Computed values

DFT-LDA gives rhombohedral ordered MgS0.5Se0.5 in R3m (remark: without LO-TO splitting) a highest phonon wavenumber at q = 0 (without LO–TO splitting) of 350 cm^-1.

DFT (PBEsol) predicts that SnGe2O6 in C2/c (-0.5% biaxial strain in the (001) plane) has a maximum distance from Sn to its first-shell neighbors of 2.135 Å and a strain perpendicular to the (001) plane of 0.221 %.

RPBE gives NbP in P63/mmc (started as NiAs type) a volume of 16 Å³ per atom.

DFT (PBEsol) predicts that cubic FeCoNi2 in Fm-3m has a cell length a of 5.564 Å, a crystal density of 8.951 g cm⁻³ and a ⟨d_NN⟩ of 2.409 Å.